First-principles data

| compound | symmetry | system | functional | remark | highest zone-center phonon frequency [cm-1] | observed |
|---|---|---|---|---|---|---|
| CsInBiH | P3m1 | - | DFT (PBEsol) | without LO-TO splitting | 1393 | - |
| MgRuAgIn | P-42m | - | MACE-MPA-0 (machine-learned potential) | without LO-TO splitting | 240 | - |
| BiAsTe | Pnma | - | PET-OMAD-S (machine-learned potential) | without LO-TO splitting | 214 | - |
| ZrCoNiCu | Pmmm | - | hybrid DFT (HSE06) | without LO-TO splitting | 246 | - |
| ScBiSe3 | P21/m | - | hybrid DFT (HSE06) | without LO-TO splitting | 283 | - |
| beryllium oxide | P42/mnm | (001) plane strained biaxially by +0.5% | Tersoff (force field) | without LO-TO splitting | 1467 | unstrained BeO (bromellite, P63mc): highest zone-centre phonon = 1097 cm⁻¹ (Raman) |
| MgNbCu2 | Fm-3m | - | PET-OMat-S (machine-learned potential) | without LO-TO splitting | 287 | - |
| LiNbOsSn | F-43m | - | DFT (r2SCAN) | without LO-TO splitting | 410 | - |
| Sr2NiCuP2 | P-6m2 | - | HISS | without LO-TO splitting | 288 | - |
| CaSi4O4 | I41/amd | - | MACE-MPA-0 (machine-learned potential) | without LO-TO splitting | 1154 | - |
| Sn4P5 | C2/m | - | DFT (PBEsol) | without LO-TO splitting | 255 | - |
| Fe2Co5Ni | I4/mmm | - | DFT (r2SCAN) | without LO-TO splitting | 314 | - |
| HfW2Se8 | P-3m1 | - | PET-OMAD-S+D3(BJ) (machine-learned potential) | doubtful: it relaxed to a cell whose proportions differ from the given one's by over 8%; without LO-TO splitting | 335 | - |
| Sc3Ag3VTe8 | R-3m | - | DFT (PBEsol) | without LO-TO splitting | 234 | - |
| KLi2InF6 | R-3 | - | SevenNet-0 (machine-learned potential) | without LO-TO splitting | 442 | - |
| Cs2La2TeSe3 | P3m1 | - | optPBE-vdW | without LO-TO splitting | 174 | - |